Simulation summary

InB4P3As2 (I-4m2) by DFT-r2SCAN -> volume 15.6 Å³/atom
Al₂In₃Sb₅ (I-4m2, #119) by PBEsol+D3 -> calculated smallest direct gap 0.242 eV
Sn2GaSbS5 (R3m) by DFT (LDA) -> volume 22.0 Å³/atom
In₂Ni₄Au₂BC (I4/mmm, #139) by SOGGA11 -> density of states within about 0.2 eV of the Fermi level 0.466 states/eV per atom
HfGe₃O₈ (Pm, #6) by DFT-r2SCAN -> static dielectric constant 9.7
ScCuSn (P63mc), on the lattice of ScPtSn by optPBE-vdW -> density of states within about 0.2 eV of the Fermi level 0.227 states/eV per atom
Al4S4BrClI2 (P1) by MACE-MPA-0+D3(BJ) (machine-learned potential) -> formation energy -1.19 eV/atom
ZrN (P-62m, #189), +2.4% biaxial strain in the (0001) plane by r2SCAN+rVV10 -> calculated band gap 0.00 eV; vs lab value: unstrained ZrN (phase not stated): band gap 0 eV (metallic, no gap)